At the r²SCAN+rVV10 level, a freestanding (110) film of cubic-phase CeO<sub>2</sub> (fluorite, space group Fm-3m) with a thickness of 8 cation layers (with 1 H2O taken up on each face per 42 Å² cell) (remark: this method missed its lab check) shows a γ<sub>surf</sub> (mean of both faces, relative to the crystal and free H2O at 0 K) of 0.99 J/m² and a [E(slab + n H<sub>2</sub>O) − E(bare slab) − n E(H<sub>2</sub>O)]/n of -1.142 eV.
According to one-shot HSE06 on r²SCAN+rVV10 orbitals and geometries, the 13-cation-layer rutile (P42/mnm) GeO<sub>2</sub>(001) slab in vacuum (bare) (remark: not checked against measurements) has a γ<sub>surf</sub> (mean of both faces) of 2.19 J/m² and an energy above the bulk P42/mnm rutile phase of 408.1 meV per cation.
According to LDA on r²SCAN+rVV10 geometries, a freestanding (101)-oriented tetragonal Hf<sub>0.5</sub>Zr<sub>0.5</sub>O<sub>2</sub> (P42/nmc) thin film with a thickness of 5 cation layers (indexed on a 3.6 × 3.6 × 5.2 Å cell, Hf and Zr in alternate planes, with 4 H2O taken up on each face per 45 Å² cell) (remark: the same calculation in r2SCAN+rVV10 missed its lab check; it may have no barrier to the lower form; only metastable) has a γ<sub>surf</sub> (mean of both faces, relative to the crystal and free H2O at 0 K) of -0.66 J/m² and a [E(slab + n H<sub>2</sub>O) − E(bare slab) − n E(H<sub>2</sub>O)]/n of -1.480 eV.
At the one-shot HSE06 on r²SCAN+rVV10 orbitals and geometries level, a free-standing (11-20) film of 4 cation layers cut from α (corundum, R-3c) Ga2O3 (indexed on a 5.0 × 5.0 × 13.4 Å cell, bare) (remark: not checked against measurements; it may have no barrier to the lower form; only metastable) shows a γ<sub>surf</sub> (mean of both faces) of 1.47 J/m² and an energy relative to the bulk β (C2/m) phase of 516.3 meV per cation.
According to optB88-vdW//rev-vdW-DF2, the (010) surface of ZrSi2 [Cmcm] (outer planes as cut: Zr/Si2/Zr/Si at depths of 0.0/2.1/4.3/5.0 Å, axes: 3.7 × 14.8 × 3.7 Å) (remark: not checked against measurements) has a γ<sub>surf</sub> (at mid-range chemical potentials) of 3.46 J/m².
At the HSE06 on r²SCAN+rVV10 geometries level, a free-standing (001) film of 6 cation layers cut from polar orthorhombic (Pca21) HfO2 (polar axis c, with 1 × (O replaced by N on the positive face and O replaced by F on the negative face) per 26 Å² cell) (remark: not checked against measurements) shows a γ<sub>surf</sub> (mean of both faces, relative to the crystal and free HF and NH3 and H2O at 0 K) of 2.21 J/m², an energy relative to the bulk monoclinic (P21/c) phase and free HF and NH3 and H2O at 0 K of 674.3 meV per cation, a parent-crystal ΔE vs. bulk monoclinic (P21/c) of 72.4 meV per cation and a vacuum level difference between the polar faces (positive minus negative) of -0.29 eV.
According to one-shot HSE06 on r²SCAN+rVV10 orbitals and geometries, a free-standing (-111) film of 6 cation layers cut from monoclinic (P21/c) ZrO2 (2×1 cell, bare) (remark: not checked against measurements) has a γ<sub>surf</sub> (mean of both faces) of 1.04 J/m² and a total energy relative to the bulk m-phase (P21/c) of 240.5 meV per cation.
According to r²SCAN+rVV10//rev-vdW-DF2, the (101) TiSi surface [Pnma, orthorhombic] (outer planes as cut: Ti/Ti/TiSi/Si at depths of 0.0/0.4/1.4/1.8 Å, axes: 6.5 × 3.6 × 5.0 Å) (remark: not checked against measurements) has a γ<sub>surf</sub> (at mid-range chemical potentials) of 3.16 J/m².